Calculated properties

Q: What does PBE+D3(BJ) give for a substitutional vanadium impurity at the Mo site in tin molybdenum sulfide SnMoS4 in P-6m2 (1 of 4 replaced)?
A: The unit-cell parameter a is 3.373 angstrom, the lattice constant c is 11.74 angstrom, the mean dopant–neighbour distance over the 6 closest atoms is 2.408 angstrom and the atomic volume change ΔΩ/Ω_0 is -0.923 %.